First-principles data

Q: What does r2SCAN meta-GGA give for a chlorine-for-oxygen substitution neighboring a chlorine-for-oxygen substitution in sapphire (Al2O3) (charge 0, atom: Al with 4 O at 1.78 to 1.93 Å and 2 Cl at 2.28 to 2.30 Å, 2.3 Å from the defect) (remark: leaves out electrons in basins with no nucleus)?
A: The net Bader charge on Al in the ground state is 2.49 e and the change in Al Bader charge relative to the perfect crystal is -0.02 e.

Task: estimate the r2SCAN meta-GGA result for a germanium-for-aluminum substitution in AlN (charge -1, atom: Al with 5 N at 1.95 to 2.05 Å, 4.7 Å from the defect).
Answer: net Bader charge on Al in the ground state 2.43 e and change in Al Bader charge relative to the perfect crystal 0.02 e

Q: What does r2SCAN on r2SCAN+rVV10 geometries give for a surface Al atom (bonded to 8 Al, and to Mo of the adsorbate; 0.1 Å above the adsorbate-free surface's top heavy atom) beside the adsorbed product of the step MoCl4* → MoCl3* + Cl* (earlier: MoCl5 dissociates at its bond to Cl) on adsorbate-free Al (111) facet (coverage 0.91 per nm²) (remark: the product may have lower forms)?
A: The Al Bader charge (ground state) is 0.61 e and the Bader charge of Al with the core hole (hole charge included) is -1.69 e.

Task: estimate the r2SCAN on r2SCAN+rVV10 geometries result for a surface Al atom (bonded to 6 Ni and 3 Al, and to Cl of the adsorbate; 0.1 Å above the adsorbate-free surface's top heavy atom; one of 4 alike) beside intact adsorbed HfCl4 on clean (110)-oriented NiAl surface (coverage 1.08 per nm²).
Answer: Al Bader charge (ground state) 1.67 e and Bader charge of Al with the core hole (hole charge included) 0.13 e